DFT results

Within PBE+rVV10L, ordered Cs0.5K0.25Li0.25Cl (space group P4mm) (remark: doubtful: it includes the strain energy of another functional's geometry) is found to have a formation energy of -2.0 eV per atom. Measurements on O2Zr (monoclinic, P21/c) find a formation enthalpy of -1100 kJ/mol (298 K). O2Zr (space group P42/nmc) was studied in optB86b-vdW (remark: doubtful: it includes the strain energy of another functional's geometry), where its formation energy equals -3.7 eV per atom. Within revPBE, ordered PbHf0.5Ti0.5O3 (space group P4mm) (remark: doubtful: it includes the strain energy of another functional's geometry) is found to have a formation energy of -2.2 eV per atom. Au2Se3 (space group Fdd2) was studied in PBE, where its formation energy equals 0.0 eV per atom. Within SevenNet-l3i5 (machine-learned potential), Co2Rh3Ru (space group C2/m) is found to have a formation energy of 0.1 eV per atom. Within LAK, AuInSeTe (space group R3m) (remark: doubtful: it includes the strain energy of another functional's geometry) is found to have a formation energy of -0.2 eV per atom. Experiment gives BaPb3 (R-3m) a formation enthalpy of -42 kcal/mol, or -0.455 eV/atom (298 K). Within AM05, BaPb3 (space group Pm-3m) is found to have a formation energy of -0.4 eV per atom. PbS4SnZn (space group R3m) was studied in PBE+D3(BJ), where its formation energy equals -0.5 eV per atom. Within PBEsol, Ge2Pt3SiTi3 (space group C222) is found to have a formation energy of -0.9 eV per atom. Within SevenNet-l3i5 (machine-learned potential), Ca2CdZnS4 (space group P4/mmm) is found to have a formation energy of -1.3 eV per atom. Within PET-OMAD-S+D3(BJ) (machine-learned potential), GaN7Sc5Y (space group Cm) is found to have a formation energy of -1.9 eV per atom. Within SevenNet-l3i5 (machine-learned potential), N3Sc2Y (space group I4/mmm) is found to have a formation energy of -1.8 eV per atom. Ca2Cl5GeHf2 (space group Immm) was studied in PBE (remark: doubtful: it relaxed to a cell whose proportions differ from the given one's by over 8%), where its formation energy equals -1.5 eV per atom. MoNbS4 (space group P2/m) was studied in LDA, where its formation energy equals -1.1 eV per atom. Within r2SCAN, CdMgO3Sn (space group P4mm) (remark: doubtful: it includes the strain energy of another functional's geometry) is found to have a formation energy of -1.6 eV per atom. Within PBEsol, Al2GaP3 (space group Cm) is found to have a formation energy of -0.5 eV per atom. Within PET-OMAD-S (machine-learned potential), Ge3As4 (space group Fd-3m) is found to have a formation energy of 0.2 eV per atom. BeS2SeZn2 (space group P3m1) was studied in PBEsol, where its formation energy equals -0.8 eV per atom. SrRuO2S (space group P4/mmm) was studied in MACE-MPA-0 (machine-learned potential), where its formation energy equals -1.3 eV per atom. Within rev-vdW-DF2, Mg2S4SeSn3 (space group Imm2) (remark: doubtful: it includes the strain energy of another functional's geometry) is found to have a formation energy of -0.8 eV per atom. Within PBE, ZrTiMo2Si4 (space group Pmm2) is found to have a formation energy of -0.3 eV per atom. C4Co11NdTm2 (space group P6/mmm) was studied in PBE, where its formation energy equals -0.1 eV per atom. Within PBEsol, ordered Sn0.5Si1.5GeC (space group Cmm2) is found to have a formation energy of 0.4 eV per atom. Within revTPSS, CN4Nb5 (space group R-3m) (remark: doubtful: it includes the strain energy of another functional's geometry) is found to have a formation energy of -1.0 eV per atom.